| compound | case | method | remark | result |
|---|---|---|---|---|
| SiO2(101) surface (α-cristobalite) bearing 4.9 OH/nm² as single silanols | reaction O-Si(nPr)(OMe)2* + H2O → O-Si(OH)(OMe)2* + C3H8 (co-reactant's ligand exchange; following O-H* + Si(nPr)(OMe)3 → O-Si(nPr)(OMe)2* + MeOH; the grafted Si is bonded to one O of the surface), 1.63 nm² slab cell | ωB97M-V//r2SCAN+rVV10 | not checked against measurements | adsorption energy before reaction (negative if bound) -0.57 eV; reaction energy (from the separated reactants to the separated products) -0.99 eV; reaction energy (from the separated reactants to the separated products, at the best site found) -1.07 eV; reaction energy (from the separated reactants to the adsorbed products, before desorption) -1.32 eV; desorption energy of the gaseous product 0.33 eV |
| Si(110), with one H on each top Si atom | etch step (*Si)(*SiH)SiF2 + HCl(g) → (*Si)SiClF2 + *SiH2 (HCl breaking the Si-Si chain bond; once the site has reacted with 1 HF), 1.25 nm² cell | HSE06-D3(BJ)//r2SCAN+rVV10 | not checked against measurements | adsorption energy before reaction (negative if bound) -0.22 eV; reaction energy (from the separated reactants to the product) 0.00 eV; reaction energy (from the separated reactants to the product, at the best site found) -0.15 eV |
| Cl-covered Si0.5Ge0.5(001)-2×1, strained to the lattice of Si (−2.0%) | reaction H(g) + Cl* → HCl(g) (abstraction by a radical) at a surface Si atom, 2.36 nm² cell | rev-vdW-DF2//r2SCAN+rVV10 | not checked against measurements; one random arrangement of the alloy | adsorption energy before reaction (negative if bound) -0.05 eV; reaction energy (from the separated reactants to the separated products) -0.50 eV; reaction energy (from the separated reactants to the adsorbed products, before desorption) -0.79 eV; desorption energy of the gaseous product 0.28 eV |
| Cl-covered Ge(001)-2×1 | reaction SiCl2(g) + Cl* → SiCl3* (insertion in a surface bond) at a surface Ge atom, 2.56 nm² cell | ωB97M-V//r2SCAN+rVV10 with a CCSD(T) cluster correction | not checked against measurements | adsorption energy before reaction (negative if bound) -0.28 eV; reaction energy (from the separated reactants to the product) -2.23 eV |